crystal  system  method  remark  result
hydroxylated monoclinic ZrO₂(1̄11) surface (4.5 bridging OH/nm²)  Hf atom (in C6H16HfN2; bonded to 2 N, and to 4 O of the surface) of the adsorbed product of the step O-H* + O-Hf(NEtMe)3* → (O)2Hf(NEtMe)2* + HNEtMe (earlier: Hf(NEtMe)4 binds at O-H and loses NEtMe as HNEtMe), coverage 0.75 per nm²  r2SCAN+rVV10  the product may have lower forms  shortest bond length Hf-N 2.05 Å; longest bond length Hf-N 2.21 Å; shortest bond length Hf-O (to the surface) 1.93 Å; longest bond length Hf-O (to the surface) 2.46 Å; height above the adsorbate-free surface's top heavy atom 0.7 Å
amorphous HfO₂ surface at a coverage of 6.7 F atoms per nm²  Hf atom (bonded to 4 N, and to F of the surface) of intact adsorbed Hf(NMe2)4, coverage 0.84 per nm²  r2SCAN+rVV10  one small patch, and a learned potential made the glass; the surface is metastable, as it has a lower form  shortest bond length Hf-N 2.02 Å; longest bond length Hf-N 2.18 Å; bond length Hf-F (to the surface) 2.24 Å; height above the adsorbate-free surface's top heavy atom 0.1 Å